InGaZnO₄ with an amorphous structure, 12 non-hydroxyl O atoms (those within 4 Å of the defect) at interstitial H (charge +1; as a hydroxyl; nearest metals Zn at 2.3 Å, Zn at 2.6 Å, Zn at 2.6 Å, Zn at 2.7 Å and Ga at 2.8 Å) by r2SCAN meta-GGA (remark: not checked against measurements; a learned potential made the glass; without the cell's charged background, about 0.2 eV higher per unit of positive charge) → mean initial-state O 1s binding-energy shift (relative to the same atoms without the defect) 0.04 eV